compound, system, theory, remark, result
amorphous In-Ga mixed oxide with a molar In-to-Ga ratio of 1:5, "Ga atom (bonded to 5 O; 3.75 Å from the defect) at an O vacancy holding one H (charge -1; as H on metal; the missing O was bonded to 3 Ga; nearest metals Ga at 1.4 Å, Ga at 1.9 Å, Ga at 2.0 Å, Ga at 3.2 Å and Ga at 3.5 Å)", r2SCAN meta-GGA, "such values missed their lab check; a learned potential made the glass; metals trap two of the electrons, and in HSE06 such forms are almost never as stable as charge +1; the sign means little, as η is near 1", ⁷¹Ga NMR quadrupolar coupling parameter C_Q -10.7 MHz; electric-field-gradient (EFG) asymmetry η 0.91
GaN, "missing Ga atom neighboring Be at the Ga position, overall spin moment 3 μB when the defect charge is -1, 2 μB when it is -2, metastable arrangement when it is -2", DD-r2SCAN, the spin is unsure, double acceptor level (2−/−) above Ev 2.03 eV; double acceptor level (2−/−) below Ec 1.66 eV